When a lone Mg adatom at a step of Rh(100) whose edge runs along a close-packed row is calculated with transition-state theory on RPBE with PBEsol's prefactor (remark: the same calculation in r2SCAN+rVV10 missed its lab check on barriers), the rate constant k(25 °C) per path for hops along the step's lower edge is 1.2e+07 s⁻¹, the rate constant k(100 °C) per path for hops along the step's lower edge is 1.6e+08 s⁻¹, the rate constant k(250 °C) per path for hops along the step's lower edge is 3.1e+09 s⁻¹ and the rate constant k(400 °C) per path for hops along the step's lower edge is 1.6e+10 s⁻¹.

We ran transition-state theory on RPBE with PBEsol's prefactor on an isolated Ru adatom at the B-type step (triangular microfacet) on Hf(0001) (remark: the same calculation in r2SCAN+rVV10 missed its lab check on barriers; the adatom is metastable, as it's lower once it enters or rearranges the surface; only a scale, as the barrier is under 3 kT) and found that its rate constant k(250 °C) per path for hops along the step's lower edge is 1.9e+11 s⁻¹ and its rate constant k(400 °C) per path for hops along the step's lower edge is 3.4e+11 s⁻¹.

When a lone Fe adatom at a step of Pt(100) whose edge runs along a close-packed row is calculated with transition-state theory on RPBE with r²SCAN+rVV10's prefactor (remark: the same calculation in r2SCAN+rVV10 missed its lab check on barriers), the rate constant k(25 °C) per path for hops along the step's lower edge is 1.3 s⁻¹, the rate constant k(100 °C) per path for hops along the step's lower edge is 450 s⁻¹, the rate constant k(250 °C) per path for hops along the step's lower edge is 360000 s⁻¹ and the rate constant k(400 °C) per path for hops along the step's lower edge is 1.4e+07 s⁻¹.